1. Co7GeSi (P3m1), at 3 gigapascals: GGA-PBE electronic density of states near the Fermi level (within about 0.2 eV) 1.105 states/eV per atom, spin polarization near the Fermi level -59.06 %, largest local spin magnetic moment μ_spin 1.531 μ_B
2. NiPd (R-3m): AM05 electronic density of states near the Fermi level (within about 0.2 eV) 1.732 states/eV per atom, mean magnitude of the group velocity on the Fermi surface 2.733 10⁵ m/s, spin polarization near the Fermi level -78.14 %, largest local spin magnetic moment μ_spin 0.820 μ_B
3. Rb4AsF (R-3m): GGA-PBEsol (remark: doubtful) electronic density of states near the Fermi level (within about 0.2 eV) 0.038 states/eV per atom
4. ZnAu (P63/mmc): GGA-PBEsol electronic density of states near the Fermi level (within about 0.2 eV) 0.257 states/eV per atom, mean magnitude of the group velocity on the Fermi surface 10.59 10⁵ m/s
5. TiMoN (Pmn21): r²SCAN electronic density of states near the Fermi level (within about 0.2 eV) 0.514 states/eV per atom
6. B2 FeCo, at 7.5 gigapascals: GGA-PBE electronic density of states near the Fermi level (within about 0.2 eV) 0.708 states/eV per atom, spin polarization near the Fermi level -60.31 %, largest local spin magnetic moment μ_spin 2.760 μ_B [experiment: FeCo (Pm-3m) at ambient pressure: ordered moment = 2.8 μB (for Fe, ordered alloy, approximate, neutron diffraction and magnetization)]
7. InAgCoCe2 (Pmc21): GGA-PBE electronic density of states near the Fermi level (within about 0.2 eV) 1.859 states/eV per atom, largest local spin magnetic moment μ_spin 0.136 μ_B
8. Ru2Ta (Fd-3m): rSCAN electronic density of states near the Fermi level (within about 0.2 eV) 1.186 states/eV per atom
9. CuSbTe2 (R-3m): GGA-PBEsol electronic density of states near the Fermi level (within about 0.2 eV) 0.335 states/eV per atom, mean magnitude of the group velocity on the Fermi surface 8.903 10⁵ m/s
10. RbC8 (P6/mmm), +1% biaxial strain parallel to (0001): r2SCAN+D4 electronic density of states near the Fermi level (within about 0.2 eV) 0.226 states/eV per atom
11. AgIn (R-3m), +3% biaxial strain in the (0001) plane: r2SCAN+rVV10 electronic density of states near the Fermi level (within about 0.2 eV) 0.360 states/eV per atom
12. Heusler MnRu2Si (Fm-3m), +3% biaxial strain in the (001) plane: GGA-PBE electronic density of states near the Fermi level (within about 0.2 eV) 0.582 states/eV per atom, mean magnitude of the group velocity on the Fermi surface 2.925 10⁵ m/s, spin polarization near the Fermi level 94.61 %, largest local spin magnetic moment μ_spin 2.868 μ_B